Q: What does HSE06 give for ScTa2Fe3 (P4/mmm)?
A: The theoretical band gap is 0.00 eV.

Q: What does HSE06 give for rutile GeO2 (+2% biaxial strain in (110), no Poisson relaxation)?
A: The theoretical band gap is 3.07 eV.
Experiment gives unstrained GeO2 (rutile, P42/mnm) a band gap of 4.6 eV.

Task: estimate the PBEsol result for BaPdGe3 (I4mm) (-3% uniaxial strain along [110], other dimensions held).
Answer: theoretical band gap 0.00 eV

Task: estimate the PBEsol result for BeZn2Te3 (P3m1).
Answer: theoretical band gap 1.75 eV

Q: What does SCAN+rVV10 give for ZrCu2Ga (Fm-3m) (uniaxial ε_[111] = -2.25%, ε⊥ = 0)?
A: The theoretical band gap is 0.00 eV.

Task: estimate the HSE06 result for CsRbLiInH6 (P3m1) (+1.6% biaxial strain in the (0001) plane, other dimensions held).
Answer: theoretical band gap 2.54 eV

Q: What does HISS+SOC give for AgGa4AlTe8 (P-42m)?
A: The theoretical band gap is 1.10 eV.

Q: What does HSE06 give for BeZn3Te4 (I-42m) ((001) biaxial strain, ε = -2%)?
A: The theoretical band gap is 2.65 eV.

Q: What does r²SCAN give for InBiO4 (P2/c) (+3% biaxial strain in (001), no Poisson relaxation)?
A: The theoretical band gap is 0.00 eV.

Q: What does r2SCANh give for Ga4As3Bi (P-43m)?
A: The theoretical band gap is 0.31 eV.

Task: estimate the HSE12s+SOC result for Nb5Hf (C2/m) (-1% [100] uniaxial strain).
Answer: theoretical band gap 0.00 eV

Q: What does r²SCAN give for Sr3BaS4 (Pm-3m)?
A: The theoretical band gap is 2.74 eV.

Task: estimate the r2SCANh result for B4PAs2Sb (R3m) (+0.5% biaxial strain in the (11-20) plane).
Answer: theoretical band gap 1.12 eV

Q: What does MS2 give for PtBiTe (Pmn2_1) (+1.6% [001] uniaxial strain)?
A: The theoretical band gap is 0.00 eV.
As measured, unstrained PtBiTe (pyrite type) has a band gap of 0 eV (a metal, no gap).

Task: estimate the B3PW91 result for CuIn2AsTe2 (I-4m2).
Answer: theoretical band gap 0.77 eV

Q: What does GW (G0W0 from HSE06) give for Na2AgCuTe2 (P-6m2)?
A: The theoretical band gap is 1.45 eV.

Task: estimate the GW (G0W0 from PBE) result for NaLiZnSeS (Cm).
Answer: theoretical band gap 2.91 eV

Q: What does OFR2 give for CaAg2Ge2 (I4/mmm) (+1% [110] uniaxial strain)?
A: The theoretical band gap is 0.00 eV.

Q: What does HSE06 give for Nb2Mn (I4/mmm)?
A: The theoretical band gap is 0.00 eV.

Q: What does HSE06 give for MoNi (P4/mmm) (lattice parameters set to MoIr values)?
A: The theoretical band gap is 0.00 eV.

Task: estimate the vdW-DF result for ordered Hf0.5Ti0.5Ni3 (Cmmm).
Answer: theoretical band gap 0.00 eV

Q: What does r2SCAN0 give for WAlO4 (C2/m)?
A: The theoretical band gap is 3.32 eV.

Task: estimate the r2SCAN+rVV10 result for TaMoAuPt (Pmmm) (lattice parameters set to TaMoRhPt values).
Answer: theoretical band gap 0.00 eV

Task: estimate the PBEsol result for SrBi2S6 (P-31m) (+2% uniaxial strain along [1-100], other dimensions held).
Answer: theoretical band gap 0.00 eV

Task: estimate the DSH result for MgCdZn3S5 (R3m).
Answer: theoretical band gap 3.44 eV

Task: estimate the SG4 result for In3Se2S2 (C2/m) (-4.5% biaxial strain in the (001) plane, other dimensions held).
Answer: theoretical band gap 0.00 eV

Task: estimate the PBEsol result for InGeSb2 (R-3m).
Answer: theoretical band gap 0.00 eV

Q: What does r2SCAN+rVV10 give for Nb3CoAl3Ge2 (P-62m)?
A: The theoretical band gap is 0.00 eV.

Task: estimate the HISS result for V2CuAl (P4/mmm).
Answer: theoretical band gap 0.00 eV

Task: estimate the HSE06 result for Zn7S4TeSe2 (Cm).
Answer: theoretical band gap 1.93 eV

Task: estimate the HSE06 result for MnIrPtAl (F-43m).
Answer: theoretical band gap 0.00 eV

Task: estimate the HSE06 result for Zn4S2SeTe (Pm) (-0.8% uniaxial strain along [100]).
Answer: theoretical band gap 2.01 eV